Computed values

Cu6PdPt5 (space group P2/m), (001) surface, film 13.0 angstroms in thickness | DFT (LDA) (remark: doubtful: it includes the strain energy of another functional's geometry) | surface energy 2.1 J/m2
BiYO3 (space group R-3) | hybrid DFT (HSE06) | energy of formation -2.4 eV/atom
In2Sr8P (space group P-1), neutral missing strontium atom (6-fold site), pure-element reservoirs, 33-atom supercell | DFT (PBEsol) (remark: doubtful) | defect formation energy 1.5 eV
CaLa2Cu2O6 (space group I4/mmm), (101) surface, 7.4 Å film | DFT (PBEsol) | surface energy 1.0 J/m2
Ga2ZnCuLa (space group I-4m2) | DFT (PBEsol) | density of states within about 0.4 eV of the Fermi level 0.437 states/eV per atom
Sc4BBi2 (space group I4/mmm), (001) surface, film 15.0 angstroms in thickness | DFT (PBEsol) | work function 3.1 eV
Hf4MgN5, (001)-oriented film, approx. thickness: 9 Å, orientation: {100} (parent cubic basis), substitution: Ca for outermost Mg | rev-vdW-DF2 | density of states within about 0.2 eV of the Fermi level 0.182 states/eV per atom
Al2Co3Mo (space group P4/mmm), (101) surface, film 10.5 angstroms in thickness | hybrid DFT (HSE06) | computed band gap 0.0 eV